Relaxed structures from a DFT study of the reaction O-SiMe3* + Zr(NMe2)4 → O-Zr(NMe2)3* + SiMe3(NMe2) (inhibitor's displacement; following O-H* + SiMe3(NMe2) → O-SiMe3* + HNMe2; the grafted Si is bonded to one O of the surface) on α-cristobalite SiO2(101) with 4.9 single silanols per nm²

They can include metastable forms and reference structures, such as a clean host or a free molecule. Learned potentials proposed many of the starting structures, and made any amorphous part.

A slab (C11H48N4O64Si33Zr), relaxed in r2SCAN+rVV10 with the first 40 atoms held:
161
Lattice="12.8567 0 0 -2.0524 12.6918 0 0 0 30" pbc="T T F"
H 7.08 2.814 6
H 3.353 5.987 6
H -0.375 9.16 6
H 8.755 12.333 6
H 1.73 0.184 6.474
H 10.859 3.357 6.474
H 7.132 6.53 6.474
H 3.405 9.703 6.474
O 5.86 1.102 7.332
O 2.133 4.275 7.332
O 11.262 7.448 7.332
O 7.535 10.621 7.332
Si 6.589 2.542 7.355
Si 2.862 5.715 7.355
Si -0.866 8.888 7.355
Si 8.264 12.061 7.355
Si 2.254 0.294 7.843
O 9.266 0.518 7.774
Si 11.383 3.467 7.843
O 5.539 3.691 7.774
Si 7.656 6.64 7.843
O 1.812 6.864 7.774
Si 3.929 9.813 7.843
O 10.942 10.037 7.774
O 0 2.816 7.898
O 9.129 5.989 7.898
O 5.402 9.162 7.898
O 1.675 12.335 7.898
Si 5.232 0.017 8.345
O 2.383 1.84 8.29
Si 1.505 3.19 8.345
O 11.512 5.013 8.29
Si 10.634 6.363 8.345
O 7.785 8.186 8.29
Si 6.907 9.536 8.345
O 4.058 11.358 8.29
O 7.806 2.577 8.414
O 4.078 5.75 8.414
O 0.351 8.923 8.414
O 9.48 12.096 8.414
Si 9.106 1.728 8.865
O 10.42 2.665 8.86
Si 5.376 4.891 8.852
O 6.676 5.849 8.862
Si 1.65 8.066 8.85
O 2.951 9.022 8.866
Si 10.772 11.236 8.858
O -0.773 12.184 8.868
O 5.243 0.612 9.849
O 1.569 3.818 9.824
O 10.722 6.985 9.823
O 6.915 10.167 9.828
O 5.148 4.319 10.343
O 8.91 1.26 10.4
O 1.456 7.498 10.355
O 10.513 10.687 10.359
O 9.187 5.284 11.124
O 0.147 2.061 11.185
Si 0.877 3.508 11.233
Si 9.969 6.684 11.217
O 5.373 8.555 11.237
Si 4.587 0.383 11.304
Si 6.237 9.929 11.268
O 1.7 11.681 11.295
O -0.197 4.684 11.526
O 8.978 7.933 11.466
O 3.592 1.616 11.635
O 5.285 11.182 11.62
Si 9.344 1.513 11.948
Si 5.655 4.546 11.868
Si 1.886 7.695 11.9
Si 10.96 10.816 11.909
O 7.112 3.931 12.084
O -0.409 10.219 12.079
O 10.819 0.879 12.177
O 5.739 6.122 12.219
O 3.353 7.11 12.201
O 1.941 9.247 12.336
O 5.728 0.374 12.448
Si 12.386 1.124 12.368
O 9.456 3.043 12.435
O 1.994 3.573 12.399
O 11.119 6.668 12.382
Si 4.911 7.49 12.376
O 7.396 9.852 12.392
Si 1.118 10.64 12.39
O -1.812 12.367 12.378
Si 8.619 4.465 12.452
Si -0.409 5.812 12.655
Si 8.694 8.934 12.702
Si 3.351 2.761 12.754
O 4.591 3.785 12.835
O 0.825 6.844 12.802
Si 5.058 12.283 12.79
O 8.302 0.676 12.862
O 9.956 9.96 12.857
O 8.767 5.381 13.725
O -0.19 1.928 13.775
O 5.171 8.159 13.846
O 1.273 11.333 13.836
H -0.482 3.978 13.906
H 8.465 7.025 13.872
O 8.369 8.027 14.006
H 0.72 1.901 14.107
O -0.562 4.942 14.071
H 6.093 8.109 14.142
O 3.012 2.071 14.197
H 4.939 10.584 14.225
O 4.927 11.547 14.231
H 3.55 1.31 14.44
H -0.933 7.59 14.819
H 1.756 6.04 14.85
H 10.043 6.066 14.852
H 9.972 2.083 15.066
H 1.219 8.509 15.114
H 2.924 4.771 15.233
H -1.328 10.486 15.173
H 10.452 8.443 15.296
Si 1.093 10.964 15.443
H 9.65 3.76 15.458
H 2.802 9.171 15.489
C 11.153 7.66 15.589
C 2.214 5.488 15.669
C 1.739 9.242 15.735
H -1.057 12.14 15.705
N 10.464 6.37 15.753
C -0.723 11.107 15.838
C 9.986 2.806 15.891
H 3.091 12.301 15.99
H 11.814 0.901 16.122
H 2.801 6.199 16.27
H 8.606 7.224 16.303
H 3.669 0.512 16.412
Zr 12.026 4.794 16.437
C 2.083 12.214 16.402
N 11.317 2.911 16.467
N 1.217 4.815 16.474
H -1.232 7.943 16.535
H 9.24 2.49 16.634
C 9.333 6.509 16.693
H 8.843 5.544 16.818
H 1.616 8.94 16.779
C 11.826 1.644 16.929
H -0.946 10.815 16.867
H 2.499 3.288 17.176
H -0.002 1.746 17.282
H 2.177 11.905 17.446
C 1.836 4.077 17.56
H 9.708 6.847 17.658
H 11.219 1.246 17.756
H 1.08 3.608 18.197
H 2.441 4.735 18.201
H 0.397 6.798 18.326
N 11.745 5.341 18.412
H 10.246 3.955 18.885
C -0.391 6.449 19
H -1.049 7.306 19.224
C 10.781 4.791 19.339
H 10.036 5.538 19.657
H 0.087 6.162 19.949
H 11.271 4.424 20.255

A slab (C11H48N4O64Si33Zr), relaxed in r2SCAN+rVV10 with the first 40 atoms held:
161
Lattice="12.8567 0 0 -2.0524 12.6918 0 0 0 30" pbc="T T F"
H 7.08 2.814 6
H 3.353 5.987 6
H -0.375 9.16 6
H 8.755 12.333 6
H 1.73 0.184 6.474
H 10.859 3.357 6.474
H 7.132 6.53 6.474
H 3.405 9.703 6.474
O 5.86 1.102 7.332
O 2.133 4.275 7.332
O 11.262 7.448 7.332
O 7.535 10.621 7.332
Si 6.589 2.542 7.355
Si 2.862 5.715 7.355
Si -0.866 8.888 7.355
Si 8.264 12.061 7.355
Si 2.254 0.294 7.843
O 9.266 0.518 7.774
Si 11.383 3.467 7.843
O 5.539 3.691 7.774
Si 7.656 6.64 7.843
O 1.812 6.864 7.774
Si 3.929 9.813 7.843
O 10.942 10.037 7.774
O 0 2.816 7.898
O 9.129 5.989 7.898
O 5.402 9.162 7.898
O 1.675 12.335 7.898
Si 5.232 0.017 8.345
O 2.383 1.84 8.29
Si 1.505 3.19 8.345
O 11.512 5.013 8.29
Si 10.634 6.363 8.345
O 7.785 8.186 8.29
Si 6.907 9.536 8.345
O 4.058 11.358 8.29
O 7.806 2.577 8.414
O 4.078 5.75 8.414
O 0.351 8.923 8.414
O 9.48 12.096 8.414
Si 9.106 1.728 8.865
O 10.42 2.665 8.859
Si 5.376 4.891 8.853
O 6.676 5.849 8.862
Si 1.65 8.066 8.851
O 2.951 9.021 8.866
Si 10.772 11.236 8.858
O -0.773 12.184 8.868
O 5.244 0.615 9.848
O 1.568 3.82 9.823
O 10.722 6.984 9.824
O 6.916 10.166 9.829
O 5.148 4.319 10.343
O 8.909 1.259 10.399
O 1.456 7.497 10.355
O 10.515 10.687 10.36
O 9.186 5.286 11.126
O 0.143 2.064 11.182
Si 0.875 3.51 11.232
Si 9.969 6.685 11.218
O 5.373 8.556 11.238
Si 4.587 0.385 11.302
Si 6.238 9.929 11.268
O 1.699 11.684 11.289
O -0.196 4.688 11.528
O 8.979 7.935 11.467
O 3.592 1.619 11.632
O 5.286 11.183 11.618
Si 9.343 1.513 11.947
Si 5.654 4.547 11.868
Si 1.885 7.697 11.9
Si 10.961 10.818 11.909
O 7.111 3.932 12.086
O -0.408 10.222 12.082
O 10.818 0.878 12.175
O 5.739 6.123 12.219
O 3.352 7.111 12.201
O 1.942 9.25 12.332
O 5.728 0.375 12.446
Si 12.385 1.126 12.365
O 9.456 3.043 12.434
O 1.993 3.573 12.398
O 11.118 6.669 12.385
Si 4.91 7.491 12.377
O 7.396 9.852 12.394
Si 1.121 10.643 12.387
O -1.812 12.37 12.376
Si 8.619 4.465 12.454
Si -0.409 5.814 12.659
Si 8.696 8.936 12.704
Si 3.35 2.762 12.753
O 4.589 3.787 12.835
O 0.824 6.849 12.803
Si 5.056 12.283 12.788
O 8.301 0.676 12.861
O 9.956 9.963 12.857
O 8.769 5.379 13.727
O -0.189 1.931 13.771
O 5.169 8.16 13.846
O 1.283 11.341 13.829
H -0.477 3.982 13.909
H 8.468 7.026 13.874
O 8.374 8.027 14.008
H 0.72 1.902 14.105
O -0.561 4.944 14.075
H 6.09 8.108 14.144
O 3.011 2.07 14.195
H 4.94 10.583 14.223
O 4.922 11.547 14.229
H 3.553 1.312 14.438
H 1.749 6.021 14.841
H -0.938 7.587 14.842
H 10.04 6.058 14.863
H 9.993 2.062 15.047
H 1.188 8.53 15.136
H 2.923 4.766 15.249
H -1.331 10.523 15.168
H 10.442 8.434 15.316
H 9.653 3.734 15.448
Si 1.092 10.989 15.439
H 2.78 9.177 15.5
C 11.145 7.652 15.61
C 2.208 5.487 15.67
C 1.719 9.263 15.748
H -1.046 12.19 15.65
N 10.458 6.36 15.766
C -0.724 11.158 15.819
C 9.997 2.781 15.875
H 3.098 12.319 15.976
H 11.849 0.893 16.106
H 2.788 6.212 16.26
H 8.594 7.199 16.315
H 3.681 0.535 16.404
Zr 12.021 4.784 16.444
C 2.091 12.236 16.393
N 11.325 2.897 16.455
N 1.212 4.82 16.484
H 9.253 2.453 16.615
H -1.245 7.932 16.558
C 9.325 6.488 16.705
H 8.842 5.519 16.827
H 1.596 8.975 16.796
C 11.847 1.633 16.916
H -0.958 10.902 16.856
H 2.497 3.3 17.195
H 0.015 1.748 17.276
H 2.188 11.928 17.437
C 1.837 4.093 17.574
H 11.239 1.226 17.737
H 9.696 6.826 17.671
H 1.084 3.632 18.221
H 2.446 4.759 18.205
N 11.727 5.294 18.426
H 0.354 6.78 18.361
H 10.255 3.873 18.882
C -0.413 6.392 19.039
C 10.776 4.713 19.346
H -1.08 7.227 19.312
H 10.018 5.441 19.677
H 0.093 6.075 19.964
H 11.274 4.342 20.255

A slab (C11H48N4O64Si33Zr), relaxed in r2SCAN+rVV10 with the first 40 atoms held:
161
Lattice="12.8567 0 0 -2.0524 12.6918 0 0 0 30" pbc="T T F"
H 7.08 2.814 6
H 3.353 5.987 6
H -0.375 9.16 6
H 8.755 12.333 6
H 1.73 0.184 6.474
H 10.859 3.357 6.474
H 7.132 6.53 6.474
H 3.405 9.703 6.474
O 5.86 1.102 7.332
O 2.133 4.275 7.332
O 11.262 7.448 7.332
O 7.535 10.621 7.332
Si 6.589 2.542 7.355
Si 2.862 5.715 7.355
Si -0.866 8.888 7.355
Si 8.264 12.061 7.355
Si 2.254 0.294 7.843
O 9.266 0.518 7.774
Si 11.383 3.467 7.843
O 5.539 3.691 7.774
Si 7.656 6.64 7.843
O 1.812 6.864 7.774
Si 3.929 9.813 7.843
O 10.942 10.037 7.774
O 0 2.816 7.898
O 9.129 5.989 7.898
O 5.402 9.162 7.898
O 1.675 12.335 7.898
Si 5.232 0.017 8.345
O 2.383 1.84 8.29
Si 1.505 3.19 8.345
O 11.512 5.013 8.29
Si 10.634 6.363 8.345
O 7.785 8.186 8.29
Si 6.907 9.536 8.345
O 4.058 11.358 8.29
O 7.806 2.577 8.414
O 4.078 5.75 8.414
O 0.351 8.923 8.414
O 9.48 12.096 8.414
Si 1.648 8.067 8.843
Si 9.104 1.721 8.855
O 10.409 2.673 8.864
Si 5.374 4.893 8.853
O 6.681 5.844 8.865
O 2.956 9.015 8.867
Si 10.778 11.239 8.851
O -0.773 12.19 8.865
O 5.277 0.639 9.835
O 1.546 3.846 9.815
O 10.685 6.962 9.847
O 6.938 10.137 9.841
O 1.409 7.494 10.331
O 10.569 10.665 10.347
O 8.908 1.166 10.359
O 5.141 4.342 10.353
O 0.165 2.074 11.15
Si 0.9 3.513 11.248
O 1.853 11.6 11.232
Si 4.661 0.341 11.296
O 9.22 5.294 11.26
Si 10.053 6.678 11.302
O 5.567 8.446 11.329
Si 6.33 9.875 11.308
O -0.157 4.669 11.637
O 3.614 1.514 11.666
O 9.056 7.896 11.664
O 5.294 11.059 11.656
Si 1.948 7.648 11.842
Si 9.421 1.342 11.887
Si 5.669 4.474 11.877
Si -1.742 10.838 11.861
O 10.906 0.728 12.045
O 7.141 3.838 11.994
O 3.417 6.99 11.959
O -0.271 10.197 12.007
Si 12.451 1.086 12.31
O 9.517 2.891 12.336
O 2.081 9.188 12.309
Si 1.261 10.586 12.349
O -1.627 12.393 12.282
O 5.827 0.354 12.416
O 2.064 3.528 12.364
Si 8.655 4.255 12.377
O 5.771 6.018 12.365
O 11.198 6.621 12.446
Si 4.925 7.395 12.375
O 7.523 9.906 12.399
O 8.41 0.525 12.842
Si 3.374 2.678 12.765
O 4.659 3.654 12.838
Si -0.305 5.803 12.782
O 0.928 6.847 12.805
Si 8.839 9.045 12.774
O 10.105 10.048 12.849
Si 5.105 12.199 12.797
O -0.252 1.846 13.739
O 4.978 8.142 13.828
O 1.432 11.311 13.769
O 8.798 4.883 13.862
H 8.639 5.822 14.011
H 0.629 1.912 14.13
O 2.99 2.05 14.213
O 8.623 8.24 14.172
H 4.852 10.539 14.242
H -0.629 4.167 14.302
O -0.327 5.091 14.253
O 4.946 11.499 14.25
H 3.597 1.422 14.616
H 3.461 5.345 14.637
H 4.602 7.661 14.574
H 2.157 6.518 14.862
H -0.234 7.581 15.031
H 8.371 8.727 14.959
H -1.201 10.605 15.143
H 10.867 7.711 15.192
H 1.656 8.73 15.216
C 2.883 5.901 15.395
Si 1.211 11.156 15.407
H -0.927 12.331 15.367
H 10.354 2.442 15.54
H 5.108 0.098 15.716
C -0.616 11.337 15.703
C -1.044 7.705 15.754
H 3.592 6.585 15.911
C 1.944 9.521 15.91
H 3.035 9.592 15.905
H 12.392 1.177 16.109
H 10.16 4.072 16.195
H -0.92 8.703 16.199
H 3.755 3.555 16.313
N 2.234 5.028 16.334
C 2.144 12.532 16.261
H 3.598 0.739 16.433
C 10.612 3.096 16.387
N 12.048 3.215 16.546
Zr 0.2 4.999 16.828
N -1.011 6.681 16.766
H -0.88 11.248 16.759
C -0.196 1.94 16.851
H 0.897 2.026 16.865
H 1.633 9.21 16.911
C 3.2 4.192 17.017
H 2.465 12.191 17.249
H 10.136 2.667 17.283
H 9.82 6.92 17.328
H 3.942 4.795 17.566
H 2.703 3.545 17.745
H 12.346 1.559 17.835
C 10.832 6.919 17.769
H 10.966 7.893 18.267
H 10.856 6.146 18.541
N 0.377 4.772 18.874
H 1.858 6.264 18.888
H 11.768 3.325 19.24
C 1.273 5.658 19.587
C -0.395 3.965 19.786
H 1.986 5.101 20.215
H 0.727 6.347 20.251
H 0.247 3.32 20.407
H 11.872 4.584 20.482

A slab (C3H24O64Si33), relaxed in r2SCAN+rVV10 with the first 40 atoms held:
124
Lattice="12.8567 0 0 -2.0524 12.6918 0 0 0 30" pbc="T T F"
H 7.08 2.814 6
H 3.353 5.987 6
H -0.375 9.16 6
H 8.755 12.333 6
H 1.73 0.184 6.474
H 10.859 3.357 6.474
H 7.132 6.53 6.474
H 3.405 9.703 6.474
O 5.86 1.102 7.332
O 2.133 4.275 7.332
O 11.262 7.448 7.332
O 7.535 10.621 7.332
Si 6.589 2.542 7.355
Si 2.862 5.715 7.355
Si -0.866 8.888 7.355
Si 8.264 12.061 7.355
Si 2.254 0.294 7.843
O 9.266 0.518 7.774
Si 11.383 3.467 7.843
O 5.539 3.691 7.774
Si 7.656 6.64 7.843
O 1.812 6.864 7.774
Si 3.929 9.813 7.843
O 10.942 10.037 7.774
O 0 2.816 7.898
O 9.129 5.989 7.898
O 5.402 9.162 7.898
O 1.675 12.335 7.898
Si 5.232 0.017 8.345
O 2.383 1.84 8.29
Si 1.505 3.19 8.345
O 11.512 5.013 8.29
Si 10.634 6.363 8.345
O 7.785 8.186 8.29
Si 6.907 9.536 8.345
O 4.058 11.358 8.29
O 7.806 2.577 8.414
O 4.078 5.75 8.414
O 0.351 8.923 8.414
O 9.48 12.096 8.414
Si 9.103 1.72 8.849
Si 10.774 11.238 8.849
O 10.409 2.671 8.865
Si 5.381 4.895 8.85
O 6.681 5.851 8.862
Si 1.65 8.065 8.854
O 2.953 9.019 8.865
O -0.774 12.187 8.867
O 5.254 0.615 9.846
O 1.542 3.802 9.839
O 10.679 7.011 9.819
O 6.936 10.183 9.821
O 8.883 1.153 10.342
O 10.523 10.672 10.34
O 5.212 4.328 10.352
O 1.456 7.488 10.351
O 9.273 5.297 11.209
O 5.491 8.511 11.223
Si 4.632 0.388 11.318
O 0.129 2.111 11.269
Si 0.904 3.533 11.294
Si 10.027 6.728 11.26
Si 6.282 9.924 11.267
O 1.77 11.677 11.337
O -0.13 4.727 11.634
O 8.984 7.906 11.612
O 5.269 11.124 11.63
O 3.642 1.619 11.653
Si 9.415 1.335 11.859
Si 5.716 4.547 11.876
Si 1.948 7.674 11.884
Si 11.052 10.816 11.859
O 10.883 0.682 12
O -0.334 10.17 11.972
O 7.187 3.927 12.11
O 3.429 7.073 12.093
O 9.565 2.894 12.262
O 5.831 6.113 12.258
O 2.04 9.23 12.303
O -1.672 12.364 12.319
O 5.802 0.397 12.436
Si 12.408 1.06 12.359
O 2.06 3.559 12.426
Si 8.739 4.276 12.357
O 11.192 6.749 12.383
Si 4.966 7.472 12.356
O 7.454 9.912 12.382
Si 1.174 10.595 12.383
O 8.387 0.576 12.84
Si 3.417 2.756 12.786
O 4.668 3.78 12.831
Si -0.356 5.873 12.756
O 0.925 6.855 12.835
Si 8.755 9.033 12.753
O 10.041 10.015 12.841
Si 5.086 12.241 12.796
O 12.539 1.767 13.821
O 8.96 4.983 13.812
O 5.133 8.169 13.822
O 1.242 11.217 13.862
H 9.863 4.94 14.158
O -0.717 5.177 14.185
H 6.031 8.189 14.179
O 8.417 8.313 14.174
O 4.953 11.545 14.248
O 3.183 2.094 14.251
H 8.706 7.399 14.278
H 4.766 10.6 14.268
H -0.323 4.315 14.36
H 0.189 1.297 14.49
H 3.859 1.476 14.544
H -0.817 9 14.685
H 0.779 8.391 15.138
H -1.539 11.904 15.084
C 0.006 9.119 15.396
Si 0.67 10.857 15.382
H 1.729 0.409 15.618
C -0.691 12.079 15.753
H 2.879 10.331 16.346
H -0.376 8.859 16.386
H 2.543 12.052 16.481
C 2.093 11.059 16.557
H -1.052 11.98 16.779
H 1.775 10.915 17.592

A slab (C6H33N3O64Si32Zr), relaxed in r2SCAN+rVV10 with the first 40 atoms held:
139
Lattice="12.8567 0 0 -2.0524 12.6918 0 0 0 30" pbc="T T F"
H 7.08 2.814 6
H 3.353 5.987 6
H -0.375 9.16 6
H 8.755 12.333 6
H 1.73 0.184 6.474
H 10.859 3.357 6.474
H 7.132 6.53 6.474
H 3.405 9.703 6.474
O 5.86 1.102 7.332
O 2.133 4.275 7.332
O 11.262 7.448 7.332
O 7.535 10.621 7.332
Si 6.589 2.542 7.355
Si 2.862 5.715 7.355
Si -0.866 8.888 7.355
Si 8.264 12.061 7.355
Si 2.254 0.294 7.843
O 9.266 0.518 7.774
Si 11.383 3.467 7.843
O 5.539 3.691 7.774
Si 7.656 6.64 7.843
O 1.812 6.864 7.774
Si 3.929 9.813 7.843
O 10.942 10.037 7.774
O 0 2.816 7.898
O 9.129 5.989 7.898
O 5.402 9.162 7.898
O 1.675 12.335 7.898
Si 5.232 0.017 8.345
O 2.383 1.84 8.29
Si 1.505 3.19 8.345
O 11.512 5.013 8.29
Si 10.634 6.363 8.345
O 7.785 8.186 8.29
Si 6.907 9.536 8.345
O 4.058 11.358 8.29
O 7.806 2.577 8.414
O 4.078 5.75 8.414
O 0.351 8.923 8.414
O 9.48 12.096 8.414
Si 9.107 1.72 8.853
O 10.407 2.677 8.865
Si 5.378 4.892 8.853
O 6.68 5.849 8.863
Si 1.651 8.063 8.852
O 2.952 9.021 8.864
Si 10.779 11.238 8.853
O -0.776 12.193 8.864
O 5.229 0.683 9.815
O 1.524 3.829 9.824
O 10.658 7.002 9.825
O 6.912 10.186 9.825
O 1.471 7.458 10.339
O 10.571 10.662 10.348
O 8.938 1.143 10.356
O 5.198 4.318 10.352
O 9.199 5.342 11.241
O 5.478 8.511 11.241
O 1.727 11.71 11.208
Si 4.548 0.441 11.257
O 0.076 2.166 11.253
Si 0.859 3.587 11.268
Si 9.988 6.757 11.265
Si 6.262 9.927 11.273
O 3.553 1.649 11.638
O -0.165 4.797 11.592
O 8.969 7.965 11.598
O 5.233 11.115 11.656
Si 9.413 1.36 11.891
Si 5.667 4.531 11.888
Si 1.94 7.698 11.871
Si 11.079 10.857 11.875
O 7.138 3.917 12.147
O 3.411 7.088 12.147
O -0.311 10.232 12.077
O 10.879 0.754 12.172
O 2.064 9.267 12.197
O 9.515 2.925 12.269
O 5.797 6.099 12.256
Si 1.233 10.65 12.348
O -1.661 12.421 12.259
O 5.748 0.463 12.351
Si 12.436 1.117 12.393
O 2.008 3.622 12.399
Si 8.683 4.302 12.38
O 11.143 6.776 12.397
Si 4.957 7.47 12.376
O 7.432 9.955 12.39
Si -0.383 5.92 12.74
Si 8.752 9.089 12.744
Si 5.004 12.3 12.725
O 8.345 0.573 12.828
Si 3.332 2.771 12.802
O 4.614 3.767 12.841
O 0.884 6.923 12.826
O 10.028 10.076 12.836
O 8.913 4.986 13.845
O 5.195 8.155 13.84
O 1.52 11.297 13.772
O -0.167 1.784 13.859
H 0.752 1.78 14.168
O 3.001 2.124 14.232
H 9.822 4.95 14.173
O -0.723 5.202 14.164
H 6.111 8.141 14.15
O 8.395 8.367 14.163
O 4.625 11.672 14.205
H -0.309 4.35 14.338
H 8.762 7.489 14.314
H 4.949 10.788 14.422
H 6.357 1.557 14.477
H 3.716 1.682 14.823
H -0.367 12.462 15.116
H 5.778 2.925 15.407
C 6.016 1.854 15.466
Zr 2.418 11.701 15.519
N 4.839 1.093 15.886
H 3.666 8.213 15.919
H 2.033 8.891 15.857
H -1.292 11.311 16.086
C -0.508 12.081 16.13
H 6.853 1.742 16.168
C 2.977 8.908 16.415
N 3.516 10.256 16.464
H 5.546 9.707 16.715
N 0.733 11.542 16.656
H 1.162 0.214 16.751
H 4.066 2.754 16.95
C 4.315 1.697 17.116
C 4.769 10.338 17.175
H 5.14 11.367 17.189
H 3.417 1.178 17.446
H 2.764 8.523 17.423
H 5.053 1.661 17.929
H -0.202 10.174 17.965
C 0.554 10.973 17.972
H 4.668 10.006 18.218
H 1.493 10.555 18.337
H 0.214 11.73 18.695

A slab (C6H33N3O64Si32Zr), relaxed in r2SCAN+rVV10 with the first 40 atoms held:
139
Lattice="12.8567 0 0 -2.0524 12.6918 0 0 0 30" pbc="T T F"
H 7.08 2.814 6
H 3.353 5.987 6
H -0.375 9.16 6
H 8.755 12.333 6
H 1.73 0.184 6.474
H 10.859 3.357 6.474
H 7.132 6.53 6.474
H 3.405 9.703 6.474
O 5.86 1.102 7.332
O 2.133 4.275 7.332
O 11.262 7.448 7.332
O 7.535 10.621 7.332
Si 6.589 2.542 7.355
Si 2.862 5.715 7.355
Si -0.866 8.888 7.355
Si 8.264 12.061 7.355
Si 2.254 0.294 7.843
O 9.266 0.518 7.774
Si 11.383 3.467 7.843
O 5.539 3.691 7.774
Si 7.656 6.64 7.843
O 1.812 6.864 7.774
Si 3.929 9.813 7.843
O 10.942 10.037 7.774
O 0 2.816 7.898
O 9.129 5.989 7.898
O 5.402 9.162 7.898
O 1.675 12.335 7.898
Si 5.232 0.017 8.345
O 2.383 1.84 8.29
Si 1.505 3.19 8.345
O 11.512 5.013 8.29
Si 10.634 6.363 8.345
O 7.785 8.186 8.29
Si 6.907 9.536 8.345
O 4.058 11.358 8.29
O 7.806 2.577 8.414
O 4.078 5.75 8.414
O 0.351 8.923 8.414
O 9.48 12.096 8.414
Si 1.65 8.065 8.849
Si 9.11 1.72 8.858
O 10.405 2.681 8.864
Si 5.375 4.892 8.864
O 6.68 5.847 8.862
O 2.953 9.02 8.864
Si 10.78 11.237 8.852
O -0.776 12.193 8.862
O 5.242 0.654 9.832
O 1.496 3.863 9.8
O 10.634 6.999 9.829
O 6.954 10.18 9.818
O 1.45 7.484 10.342
O 10.582 10.645 10.343
O 8.965 1.152 10.372
O 5.18 4.362 10.377
Si 0.817 3.661 11.244
O 5.416 8.548 11.204
Si 6.229 9.948 11.226
O 1.615 11.794 11.234
Si 4.494 0.498 11.258
O 0.004 2.253 11.251
O 9.107 5.395 11.257
Si 9.931 6.791 11.26
O -0.205 4.889 11.531
O 5.213 11.18 11.49
O 3.565 1.762 11.563
O 8.932 8.027 11.566
Si 9.38 1.403 11.922
Si 5.568 4.577 11.94
Si 1.872 7.766 11.877
Si 11.021 10.909 11.881
O 7.048 3.99 12.227
O 3.34 7.174 12.191
O 1.992 9.342 12.183
O -0.379 10.3 12.197
O -1.731 12.483 12.188
O 10.848 0.865 12.304
O 9.407 2.972 12.28
O 1.971 3.727 12.35
O 5.702 6.157 12.309
O 5.67 0.42 12.407
Si 12.431 1.204 12.42
Si 8.599 4.362 12.406
O 11.067 6.804 12.414
Si 4.89 7.542 12.372
O 7.346 9.978 12.396
Si 1.172 10.727 12.381
Si 4.977 12.282 12.638
Si -0.435 5.965 12.717
Si 8.692 9.131 12.728
O 8.287 0.579 12.819
Si 3.229 2.783 12.823
O 0.801 7.007 12.827
O 9.938 10.153 12.829
O 4.512 3.817 12.88
O 5.14 8.327 13.8
O 1.538 11.342 13.813
O -0.012 1.827 13.86
O 8.877 5.045 13.865
H 0.968 1.883 14.017
H 4.866 10.453 13.992
O 4.66 11.405 14.027
O 2.837 2.021 14.134
O -0.742 5.2 14.124
H 6.048 8.267 14.132
O 8.35 8.382 14.137
H 9.799 5.011 14.159
H -0.302 4.354 14.271
H 8.689 7.487 14.253
H 6.525 2.793 14.849
H -0.528 11.861 15.045
H 4.795 2.694 15.222
Zr 2.757 12.034 15.25
H 1.91 9.22 15.311
H 2.811 1.066 15.47
C 5.789 2.43 15.579
H 8.007 0.977 15.72
N 5.889 0.998 15.77
C -0.36 12.153 16.079
N 2.91 0.283 16.163
H 3.209 8.461 16.241
C 7.174 0.633 16.349
C 2.413 9.215 16.28
H 0.822 0.02 16.436
H 5.231 12.239 16.445
H 5.98 2.959 16.524
N 2.954 10.533 16.594
H -0.243 11.253 16.687
H 1.685 8.898 17.039
H 7.301 1.068 17.35
C 3.076 0.84 17.511
H 3.927 1.519 17.524
H 2.177 1.381 17.823
H 4.469 9.872 17.916
C 3.6 10.545 17.89
H 3.259 0.032 18.224
H 3.937 11.549 18.152
H 2.906 10.211 18.673
